First-principles data

- Pb4CuSe4Br (P3m1), wavelength: 248: HSE06 with independent particles absorption coefficient at 248 nm on HSE06's bands 127.93 per μm, electronic permittivity by independent particles on HSE06's bands 12.12
- monoclinic BeZn3Al4Sb4Te4 (Pm, No. 6), wavelength: 248: HSE06 with independent particles absorption coefficient at 248 nm on HSE06's bands 153.65 per μm, electronic permittivity by independent particles on HSE06's bands 8.15
- trigonal Pb4CuSe4I (P3m1, No. 156), wavelength: 248: HSE06 with independent particles absorption coefficient at 248 nm on HSE06's bands 129.62 per μm, electronic permittivity by independent particles on HSE06's bands 12.71
- monoclinic PtGaSnIrS2 (P21, No. 4), wavelength: 248: HSE06 with independent particles absorption coefficient at 248 nm on HSE06's bands 108.59 per μm, electronic permittivity by independent particles on HSE06's bands 13.70